Simulation summary

PET-MAD-S 1.6 (machine-learned potential) run on CdSrMgMoO6 (space group F-43m) finished: average volume per atom = 12.0 Å³/atom
SCAN run on WCu3 (space group Pm-3m) finished: density of electronic states g(E) within roughly 0.2 eV on either side of the Fermi level = 1.087 states/eV per atom, mean Fermi velocity ⟨v_F⟩ = 2.408 10⁵ m/s, spin polarization ratio near the Fermi energy = -49.92 %, maximum spin magnetic moment on a single atom = 0.785 Bohr magnetons
DD-PBE0 run on BaHfP2O8 (space group P-3m1) finished: computed bandgap = 8.06 eV
GW (G₀W₀@HSE06) run on BaZnOSe (space group P63mc) finished: computed bandgap = 3.75 eV
MACE-MPA-0 (machine-learned potential) run on BaGaAlSe4 (space group P4/nbm), -0.75% biaxial strain parallel to (001) (remark: without LO-TO splitting) finished: highest Γ-point phonon frequency = 369 cm⁻¹
r2SCAN run on Ba2WO5 (space group Pnma) finished: maximum first-shell bond length around oxygen = 2.092 Å
LDA run on Al2Ga3P3Se3 (space group Pm) finished: computed bandgap = 0.86 eV
LDA run on Zr3Sc2Zn (space group P4/mmm) finished: average volume per atom = 20.2 Å³/atom
r2SCAN run on PbZn3SeTe3 (space group Pmm2) finished: harmonic average of the effective mass of holes over crystal directions = 0.589 mₑ
r2SCAN run on Y3IrZn2 (space group P4/mmm) finished: E_f = -0.58 eV/atom
r2SCAN run on CsLiGeF6 (space group P312), -1.5% biaxial strain parallel to (0001) finished: average volume per atom = 16.4 Å³/atom
PBEsol run on Sc2RuIr (space group Fm-3m) finished: single-crystal elastic constant C44 = 72.75 GPa, polycrystalline Poisson's ratio ν (Hill average) = 0.300, isotropic aggregate V_P = 5.299 km/s, polycrystalline shear wave velocity = 2.831 km/s, θ_D from elastic constants = 373.5 K